Calculated properties

Calculations on ordered Ge$_{0.75}$Si$_{0.25}$ in P$\bar{4}$m2 with LDA yield a modulus of rigidity (Hill average) of 58.74 GPa, a VRH Young's modulus of 141.4 GPa, an elastic stiffness c11 of 165.6 GPa, an elastic stiffness c12 of 23.28 GPa and an elastic stiffness c13 of 49.94 GPa.
Calculations on TlTe in I4/mcm with PBE (remark: doubtful) yield a DOS near E$_{F}$ (about ±0.4 eV) of 0.253 states/eV per atom.
With r2SCAN, we obtain for YHg in Pm$\bar{3}$m (+1% biaxial strain in the (001) plane) a ρ of 9.361 g/cm³, a mean distance to the closest neighbouring atom of 3.219 Å, a minimum first-shell coordination distance d$_{min}$ of Y of 3.219 Å, a first-shell Y bond distance (max.) of 3.219 Å and a strain along the (001) plane normal of -1.124 %.
With PBEsol, we obtain for LaRh$_{2}$Ge$_{2}$ in I4/mmm a formation energy from the elements of -0.93 eV/atom.
Calculations on Si$_{7}$C in C2/m (+0.75% biaxial strain in the (001) plane) with GFN1-xTB (tight binding) yield a DOS near E$_{F}$ (about ±0.4 eV) of 0.120 states/eV per atom.
Calculations on InN in F$\bar{4}$3m (-1% biaxial strain in the (001) plane) with HSEsol yield a computed bandgap of 0.47 eV. In experiments on unstrained InN (zincblende, F-43m), the band gap is 0.61 eV (direct).
With PBE, we obtain for ZnSnO3 in R32 (at 5 GPa) a V/N of 11.7 Å³ per atom.
With PET-OMat-S (machine-learned potential), we obtain for InGaNAs in R3m an elastic stiffness c44 of 25.49 GPa.
Calculations on Cu$_{2}$ScAlO$_{4}$ in P$\bar{3}$m1 with SevenNet-l3i5+D3(BJ) (machine-learned potential) yield a minimum optical phonon frequency ω$_{min}$ at the Γ point (imaginary modes negative) of 56.56 cm-1.
With PBE+D3(BJ), we obtain for VHfTaSe$_{6}$ in P3m1 a DOS near E$_{F}$ (about ±0.2 eV) of 0.459 states/eV per atom, a spin polarization ratio near the Fermi energy of 34.46 % and a maximum spin magnetic moment on a single atom of 1.197 Bohr magnetons.
Calculations on Ti4MoCN4 in Imm2 with PBE yield a DOS near E$_{F}$ (about ±0.2 eV) of 0.460 states/eV per atom.
With r2SCAN, we obtain for InAl2Sb3 in I-4m2 a ρ of 4.721 g/cm³, a mean distance to the closest neighbouring atom of 2.708 Å, an a-axis lattice constant of 4.457 Å, a c-axis lattice parameter of 18.91 Å and a mean distance d$_{avg}$ of the 4 nearest atoms from the In site of 2.810 Å.